{"compound": "one H2O molecule on free-standing graphene with a hexavacancy formed by removing one six-membered ring", "system": "in its physisorption well", "method": "rev-vdW-DF2 on r2SCAN+rVV10 geometries", "remark": "the molecule can also react with the sheet", "max. antiparallel local moment (PAW sphere, absolute value) [Bohr magnetons]": 0.51, "magnitude of the largest atomic moment in its PAW sphere [Bohr magnetons]": 0.52}
{"compound": "one NH3 molecule on free-standing monolayer 1H-MoS2 with a hole of one ring (three Mo and three S columns)", "system": "chemisorbed", "method": "HSE06-D3(BJ) on r2SCAN+rVV10 geometries", "remark": "one such state, which may not be the lowest", "max. antiparallel local moment (PAW sphere, absolute value) [Bohr magnetons]": 0.64, "magnitude of the largest atomic moment in its PAW sphere [Bohr magnetons]": 0.64, "calculated Γ-point energy gap Eg in a supercell with 72 sheet atoms [eV]": 0.92}
{"compound": "system of one Ne atom and a single unsupported 1H-MoTe2 sheet without defects", "system": "in its well within the opening", "method": "HSE06-D3(BJ) on r2SCAN+rVV10 geometries", "max. antiparallel local moment (PAW sphere, absolute value) [Bohr magnetons]": 1.01, "magnitude of the largest atomic moment in its PAW sphere [Bohr magnetons]": 1.01, "calculated Γ-point energy gap Eg in a supercell with 63 sheet atoms [eV]": 1.28}